First-principles data

MACE-MPA-0 (machine-learned potential) gives Sr3PtGa3Ge2 in P-62m, hexagonal a lowest q = 0 optical phonon frequency ν_opt (minus sign if imaginary) of 54.21 cm⁻¹.

DFT (r2SCAN) predicts that Sc4Ag2CuAl in R-3m has a cell length a of 4.774 Å, a unit-cell parameter c of 23.29 Å, a density ρ of 5.268 g cm⁻³, a mean nearest-neighbor separation of 2.850 Å and a shortest interatomic distance d_min of 2.787 Å.

DFT-PBEsol gives indium substituting for aluminum in Ga4AlAsSb4 in R3m, rhombohedral (1 in 4) a substitution energy E_sub of 0.3 eV.

hybrid DFT (HSE06) predicts that the Sr2HfBiO6(010) surface in P2_1/c, monoclinic (11.9 Å film) has an EA of 3.4 eV.

MVS predicts that an isolated sheet of NaTaOCl4 in C2/m, monoclinic (1 layer) has an EA of 4.8 eV.

hybrid DFT (HSE06) predicts that HfTiNbSi6 in Imm2, orthorhombic has a theoretical band gap of 0.0 eV.

r2SCAN+rVV10 gives NaBa2Sr2Ta3O12 in Fmmm, orthorhombic (remark: doubtful: the cell and its end members may not have kept one structure) a mixing enthalpy with respect to Im-3m NaBa4Ta3O12 and Im-3m NaSr4Ta3O12 of 2.484 meV/atom.

MEAM (force field) gives FeCo3Ni3 in R3m a K0 of 213 GPa.

DFT-PBEsol predicts that the SrNi4P2(110) surface in Cmmm, orthorhombic (14.9 Å film) has a DOS within ~0.2 eV of EF of 0.809 states/eV per atom.

DFT (r2SCAN) gives the M-GdTaO4(110) surface (9.6 Å film) an EA of 1.3 eV.

hybrid DFT (HSE06) gives VZn8 in I4/mmm a DOS within ~0.4 eV of EF of 0.283 states/eV per atom, a spin polarisation near the Fermi level of 5.32 % and a largest on-site spin moment of 2.323 Bohr magnetons.

hybrid DFT (HSE06) predicts that a neutral aluminum vacancy defect in Ga2Al2AsSb3 in Pmm2, orthorhombic (32-atom cell) has a theoretical largest spacing between adjacent energy levels near the Fermi level of 0.288 eV and a theoretical occupied-unoccupied gap of 0.000 eV.